Simulation summary

| Formula | Symmetry | Case | Theory | Result |
|---|---|---|---|---|
| Cd4MgO5 | I4/m | +2% uniaxial deformation along [100] | DFT (PBEsol) | density of states within about 0.2 eV of the Fermi level 0.117 states/eV per atom; energy relative to the unstrained cell 1.933 meV/atom; uniaxial stress, positive in tension 2.555 GPa |
| MnPtGe | P63/mmc | - | HISS | density of states within about 0.2 eV of the Fermi level 0.236 states/eV per atom; spin polarisation near the Fermi level 9.35 %; largest spin moment on one atom 4.345 μB |